TASK run on an O vacancy near the interface of Al2O3 on cation-terminated In0.5Ga0.5As(001), 4.5 Å into the amorphous Al2O3 from interface 2, the lower cation-terminated (001) face of In0.5Ga0.5As against Al2O3, at a site bonded to 3 Al (remark: one site in one model; one charge is only metastable; a lower structure may be missing; the same calculation in HSE06 missed its lab check) finished: defect transition level (+2/+1) above E_V of In₀.₅Ga₀.₅As = 2.19 eV, defect transition level (+2/0) above E_V of In₀.₅Ga₀.₅As = 2.17 eV